fluorite-type PtAl2 (space group Fm-3m), (110) surface, 4.2 Å film | DFT-PBE | density of states within about 0.2 eV of the Fermi level 0.789 states/eV per atom
vanadium disulfide (space group P-3m1) | rSCAN | density of states within about 0.2 eV of the Fermi level 0.681 states/eV per atom | mean Fermi velocity 3.402 10⁵ m/s
FeNi, (101)-oriented slab, film thickness ~10 Å, {111}-oriented with respect to the parent cubic axes, Mn in place of the outermost Fe | DFT-PBEsol | density of states within about 0.2 eV of the Fermi level 0.832 states/eV per atom | spin polarisation near the Fermi level -29.17 % | largest spin moment on one atom 3.135 μB
SnSeTe (space group P3m1), (11-20)-oriented surface, 10.3 Å thick layer | DFT-PBEsol | density of states within about 0.2 eV of the Fermi level 0.450 states/eV per atom
Ta (space group Im-3m), (110) surface, 7.0 Å film | DFT-PBEsol | density of states within about 0.2 eV of the Fermi level 1.308 states/eV per atom
IrO2 (space group P42/mnm) | DFT-PBEsol | density of states within about 0.2 eV of the Fermi level 0.484 states/eV per atom
bcc iron, (001)-oriented surface, 9.9 Å thick layer | DFT (LDA) | density of states within about 0.2 eV of the Fermi level 1.330 states/eV per atom | spin polarisation near the Fermi level -10.63 % | largest spin moment on one atom 2.842 μB
SnGe2 (space group Imm2) | PBE+D3 (remark: doubtful) | density of states within about 0.2 eV of the Fermi level 0.057 states/eV per atom
W3Ge2Si4 (space group Fmm2), (010) surface, 13.9 Å film | rev-vdW-DF2 | density of states within about 0.2 eV of the Fermi level 0.562 states/eV per atom
NiSi (space group Pmmn), (010) surface, 8.1 Å film | DFT-PBEsol | density of states within about 0.2 eV of the Fermi level 0.307 states/eV per atom
GaPdLi2 (space group F-43m), (110)-oriented surface, 12.8 Å thick layer | DFT-PBE | density of states within about 0.2 eV of the Fermi level 0.442 states/eV per atom
lead, (0001)-oriented slab, around 15 angstroms thick, outermost lead swapped out for tin | PW91 | density of states within about 0.2 eV of the Fermi level 0.676 states/eV per atom
α-titanium, (0001)-oriented surface, 11.3 Å thick layer | DFT-PBE | density of states within about 0.2 eV of the Fermi level 1.338 states/eV per atom
CuAl2-type In2Ag, (101)-oriented surface, 11.1 Å thick layer | PW91 (remark: doubtful) | density of states within about 0.2 eV of the Fermi level 0.382 states/eV per atom
Au, (311) film, about 9 Å thick | DFT-PBEsol | density of states within about 0.2 eV of the Fermi level 0.322 states/eV per atom
Co3Cu (space group Pm-3m), (111) surface, 4.1 Å film | DFT-PBE | density of states within about 0.2 eV of the Fermi level 0.890 states/eV per atom | largest spin moment on one atom 1.796 μB
1T-tantalum disulfide (space group P-3m1) | rev-vdW-DF2 | density of states within about 0.2 eV of the Fermi level 0.490 states/eV per atom | mean Fermi velocity 5.367 10⁵ m/s
delta1-molybdenum mononitride, (11-20)-oriented surface, 4.3 Å thick layer | DFT-PBE | density of states within about 0.2 eV of the Fermi level 0.746 states/eV per atom
L12 PtFe3, (111)-oriented surface, 4.2 Å thick layer | DFT-PBEsol | density of states within about 0.2 eV of the Fermi level 1.279 states/eV per atom | largest spin moment on one atom 2.778 μB
PdPtFe2 (space group Pmmm), (110)-oriented surface, 8.7 Å thick layer | DFT-PBEsol | density of states within about 0.2 eV of the Fermi level 0.917 states/eV per atom | spin polarisation near the Fermi level -61.51 % | largest spin moment on one atom 3.006 μB
D1a Ni4Mo | vdW-DF2 | density of states within about 0.2 eV of the Fermi level 1.145 states/eV per atom
CoWB (space group Pnma), (001)-oriented surface, 9.8 Å thick layer | DFT-PBE | density of states within about 0.2 eV of the Fermi level 0.637 states/eV per atom
hcp cadmium, (10-10)-oriented surface, 12.7 Å thick layer | WC (remark: doubtful) | density of states within about 0.2 eV of the Fermi level 0.383 states/eV per atom
NiPdSi2 (space group P21/m), (010)-oriented surface, 5.1 Å thick layer | DFT-PBE | density of states within about 0.2 eV of the Fermi level 0.374 states/eV per atom